Q: What does TASK give for an O vacancy next to 2 substitutional N on 2 neighboring O sites, near the interface of amorphous Al2O3 on amorphous SiO2 (depth in a-Al2O3 = 1.2 Å, relative to interface 1) (remark: one site in one model; includes a wider rearrangement of the stack; an unsure charge correction; the same calculation in HSE06 missed its lab check)?
A: The thermodynamic transition level ε(0/-1) relative to the valence band maximum of amorphous Al2O3 is 3.59 eV, the thermodynamic transition level ε(-1/-2) relative to the valence band maximum of amorphous Al2O3 is 4.09 eV and the thermodynamic transition level ε(-2/-4) relative to the valence band maximum of amorphous Al2O3 is 4.24 eV.